reaction Rh(EtCp)(chd)* → Rh(chd)* + (EtCp)* on Rh(211) precovered with 7.9 NH per nm², 1.78 nm² cell, chd: 1,3-cyclohexadiene; harmonic transition-state theory on RPBE//rev-vdW-DF2 (remark: only an estimate, as no saddle converged; may be too fast, as any rise to the separated fragments isn't counted; the reactant is unbound in this method, so this means little); log10 of the forward rate constant in s⁻¹ (200 °C): -15.7; log10 of the forward rate constant in s⁻¹ (300 °C): -10.9; log10 of the forward rate constant in s⁻¹ (400 °C): -7.5
the reaction Ir(CH2CHCHCH2)* + O* → Ir(CH2CHCHCH)* + OH* on Ir(100); harmonic transition-state theory on RPBE//rev-vdW-DF2; log10 of the forward rate constant in s⁻¹ (200 °C, per site at unit coverages): 2.9; log10 of the forward rate constant in s⁻¹ (300 °C, per site at unit coverages): 4.7; log10 of the forward rate constant in s⁻¹ (400 °C, per site at unit coverages): 5.9; log10 of the backward rate constant in s⁻¹ (300 °C, per site at unit coverages): 4.1
reaction Mo(CH3C(O)CC(CH3)O)(acac)* → Mo(acac)* + CH3C(O)CC(CH3)O* on Mo(110) precovered with 11.4 O per nm², 1.75 nm² cell, acac: acetylacetonate; harmonic transition-state theory on optB88-vdW//rev-vdW-DF2 (remark: the same calculation in rev-vdW-DF2 missed its lab check on clean surfaces' barriers; the layer rearranges into a higher form than its reference, and a lower one may exist; an adsorbed state may be short-lived; the layer has a lower arrangement that the search missed; the barrier may be too low, as DFT didn't follow the whole path); log10 of the forward rate constant in s⁻¹ (200 °C): -0.5; log10 of the forward rate constant in s⁻¹ (300 °C): 1.9; log10 of the forward rate constant in s⁻¹ (400 °C): 3.6
reaction Ru(chd)(CO)3* → Ru(cyclo[CH2CHCHCHCHCH])(CO)3* + H* on Ru(10-15) precovered with 1.2 chd per nm², 1.69 nm² cell, chd: 1,3-cyclohexadiene; harmonic transition-state theory on r2SCAN+rVV10//rev-vdW-DF2 (remark: the same calculation in rev-vdW-DF2 missed its lab check on clean surfaces' barriers; an adsorbed state may be short-lived; no saddle, as the path falls straight to the products; may be too fast, as any rise to the separated fragments isn't counted); log10 of the forward rate constant in s⁻¹ (200 °C): 12.5; log10 of the forward rate constant in s⁻¹ (300 °C): 12.6; log10 of the forward rate constant in s⁻¹ (400 °C): 12.7
the reaction Al(Me-amd)I* → Al(Me-amd)* + I* on Al-terminated Ni2Al3(10-11), Me-amd: N,N'-dimethylacetamidinate; harmonic transition-state theory on RPBE//rev-vdW-DF2; log10 of the forward rate constant in s⁻¹ (200 °C): 7.4; log10 of the forward rate constant in s⁻¹ (300 °C): 8.3; log10 of the forward rate constant in s⁻¹ (400 °C): 9.0; log10 of the backward rate constant in s⁻¹ (300 °C, per site at unit coverages): 10.1
cyclo[C(CH₂CH₃)(SiI₃)CHCHCHCH]* → cyclo[C(CH₂CH₃)(SiI₂)CHCHCHCH]* + I* on Co/Si-terminated CoSi₂(110); harmonic transition-state theory on rev-vdW-DF2 (remark: this method missed its lab check on barriers; further bonds break past the saddle); log10 of the forward rate constant in s⁻¹ (200 °C): 10.7; log10 of the forward rate constant in s⁻¹ (300 °C): 11.1; log10 of the forward rate constant in s⁻¹ (400 °C): 11.4; log10 of the backward rate constant in s⁻¹ (300 °C, per site at unit coverages): -4.4; log10 of the reaction probability per collision from the gas (300 °C): 0.0